compound  symmetry  observed  theory  result
Pd-Al compound Pd6Al5  Immm  -  r²SCAN  elastic constant (C11) 251 GPa; elastic constant (C12) 127 GPa; elastic constant (C13) 83.5 GPa; elastic constant (C22) 193 GPa; elastic constant (C23) 130 GPa; elastic constant (C33) 244 GPa
SrTi4(AsO4)6  R-3  -  r²SCAN  distance to the next valence band 0.00 eV
Tl5Zr2F13  C2/m  -  r²SCAN  energy above hull 13 meV/atom; cohesive energy 4.68 eV/atom; density 6.45 g/cm³; formation energy with spin-orbit coupling -2.970 eV/atom
InVBr3  Pnma  -  r2SCAN+U+rVV10  nearest neighbours (V–Br) 2.62 Å; nearest neighbours (In–Br) 3.16 Å
C13H10N2O6S  P-1  -  r2SCAN+rVV10  electrons per atom (filled shells, N 2p) 2.9; band centre from the valence band top (filled shells, N 2p) -6.46 eV; electrons per atom (filled shells, S 3p) 1.5; band centre from the valence band top (filled shells, S 3p) -7.51 eV
Sc-Ni-Ga compound Sc5NiGa4  P4/mmm  -  r²SCAN  colour CIELAB (L*) 78; colour CIELAB (a*) 0.00; colour CIELAB (b*) 2; colour CIELAB (C*) 2
Mg-Pt-Ga-Al compound Mg4Pt2GaAl  P-6m2  -  r²SCAN  mean Bader charge (Mg) 1.54 e; mean Bader charge (Pt) -3.83 e; mean Bader charge (Ga) 0.00 e; mean Bader charge (Al) 1.49 e
Y5CSe4  I4/m  -  r²SCAN  elastic constant (C11) 163 GPa; elastic constant (C12) 46.6 GPa; elastic constant (C13) 29.6 GPa; elastic constant (C33) 204 GPa; elastic constant (C44) 39.8 GPa; elastic constant (C66) 43.9 GPa
scandium plutonium chloride Sc2PuCl6  C2/m  -  r2SCAN+rVV10  formation energy -2.3 eV per atom
barium tin oxide  R-3  BaSnO3 (cubic, Pm-3m): bulk modulus = 145.87 GPa (ceramic, 298 K, about 95% dense, derived from measured E and G)  r²SCAN  gap slope with pressure 43.3 meV/GPa; computed gap slope with log volume -4.28 eV; computed least direct gap slope with log volume -3.45 eV; hydrostatic bulk modulus 98.8 GPa
potassium calcium plutonium fluoride KCaPuF6  P-31c  -  r2SCAN+U  field gradient Vzz (K) 1.12 ×10²¹ V/m²; field gradient's asymmetry (K) 0.19; quadrupole coupling size (K) 1.63 MHz; highest NQR line (K) 0.822 MHz; field gradient Vzz (Ca) 2.80 ×10²¹ V/m²; field gradient's asymmetry (Ca) 0.05
Pd-Au-Sn compound Pd4Au2Sn  P1  -  r²SCAN  mean Bader basin volume (Pd) 15.9 Å³; mean Bader basin volume (Au) 17.8 Å³; mean Bader basin volume (Sn) 15.6 Å³
Nb-V-W-Mo compound NbVWMo2  P21/m  -  r²SCAN  electrons per atom (filled shells, Nb 4d) 4.3; band centre from the Fermi level (filled shells, Nb 4d) -2.19 eV; electrons per atom (filled shells, V 3d) 3.8; band centre from the Fermi level (filled shells, V 3d) -1.54 eV; electrons per atom (filled shells, W 5d) 4.9; band centre from the Fermi level (filled shells, W 5d) -2.45 eV
Sc-Ir-Ga-Al compound Sc2Ir2Ga3Al  Cm  -  r²SCAN  mean Bader charge (Sc) 1.63 e; mean Bader charge (Ir) -2.37 e; mean Bader charge (Ga) -0.03 e; mean Bader charge (Al) 1.58 e
Sr-Mg-Zn compound SrMg6Zn2  P4/mmm  -  r²SCAN  field gradient Vzz (Sr) 2.01 ×10²¹ V/m²; field gradient's asymmetry (Sr) 0.00; quadrupole coupling size (Sr) 14.9 MHz; highest NQR line (Sr) 2.48 MHz; field gradient Vzz (Zn) -1.13 ×10²¹ V/m²; field gradient's asymmetry (Zn) 0.00
CoSb(PO4)2  P-1  -  r2SCAN+U  computed band gap 2.2 eV